Calculated properties

L12 TiPt3 [Pm-3m], -3% uniaxial strain along [110] / PBEsol+D3(BJ) (remark: doubtful) / density of states within about 0.2 eV of the Fermi level 0.466 states/eV per atom
manganese tetraboride [Immm], +3% [001]/[100] shear strain / v2-sregTM / density of states within about 0.2 eV of the Fermi level 0.117 states/eV per atom / spin polarisation near the Fermi level -21.32 % / largest spin moment on one atom 0.620 μB
MgTaO₂ [C2/m] / OFR2 / density of states within about 0.2 eV of the Fermi level 0.210 states/eV per atom / mean Fermi velocity 6.887 10⁵ m/s
WCo₄Rh₄ [Cm], (100) in-plane biaxial strain of +1% / HSE12 / density of states within about 0.2 eV of the Fermi level 0.369 states/eV per atom / spin polarisation near the Fermi level -34.97 % / largest spin moment on one atom 2.341 μB
ZrNiAgSi2 [I-4m2] / DFT (LDA) / density of states within about 0.2 eV of the Fermi level 0.321 states/eV per atom
aluminum [Pm3̄n] / rMS-RPBEl (remark: doubtful) / density of states within about 0.2 eV of the Fermi level 0.364 states/eV per atom
Ca₂Ag₂GaSn₃ [Cm], under an applied pressure of 0.5 GPa / DFT-PBEsol / density of states within about 0.2 eV of the Fermi level 0.379 states/eV per atom
NbRu₄Al₃ [Cmmm], +1.6% (100) biaxial strain, out-of-plane dimension fixed / DFT-r2SCAN / density of states within about 0.2 eV of the Fermi level 0.439 states/eV per atom / energy relative to the unstrained cell 11.61 meV/atom / mean in-plane stress, positive in tension 8.050 GPa
dinickel silicide [P6₃/mmc], cell parameters taken from Pd₂Si / DFT-PBEsol / density of states within about 0.2 eV of the Fermi level 0.767 states/eV per atom / largest spin moment on one atom 0.001 μB
FePt₂Ni [P4/mmm] / PBEsol+SOC / density of states within about 0.2 eV of the Fermi level 1.201 states/eV per atom / largest spin moment on one atom 2.803 μB / largest orbital moment on one atom, in size 0.064 μB
Sc₂IrCoGa₄ [Amm2], (001) in-plane biaxial strain of +1% / DFT-PBEsol / density of states within about 0.2 eV of the Fermi level 0.669 states/eV per atom / energy relative to the unstrained cell 1.949 meV/atom / mean in-plane stress, positive in tension 2.184 GPa
VSi [P213] / DFT-PBEsol / density of states within about 0.2 eV of the Fermi level 0.496 states/eV per atom